First-principles data

the dissociation of adsorbed SiH3Cl into adsorbed SiH2Cl and H on Mo(110) was studied in harmonic transition-state theory on r2SCAN+rVV10//rev-vdW-DF2 (remark: the same calculation in rev-vdW-DF2 missed its lab check on barriers; it probably has a faster way to split; no saddle, as the path falls straight to the products), where its log10 of the forward rate constant in s⁻¹ (200 °C) equals 11.8, its log10 of the forward rate constant in s⁻¹ (300 °C) equals 12.0, its log10 of the forward rate constant in s⁻¹ (400 °C) equals 12.1, its log10 of the backward rate constant in s⁻¹ (300 °C, per site at unit coverages) equals 7.6 and its log10 of the reaction probability per collision from the gas (300 °C) equals 0.0.
Within harmonic transition-state theory on optB88-vdW//rev-vdW-DF2, the NH3* + O* → NH2* + OH* step on the (10-11) surface of Ru (remark: the same calculation in rev-vdW-DF2 missed its lab check on barriers) is found to have a log10 of the forward rate constant in s⁻¹ (200 °C, per site at unit coverages) of 3.0, a log10 of the forward rate constant in s⁻¹ (300 °C, per site at unit coverages) of 4.5, a log10 of the forward rate constant in s⁻¹ (400 °C, per site at unit coverages) of 5.6 and a log10 of the backward rate constant in s⁻¹ (300 °C, per site at unit coverages) of 6.5.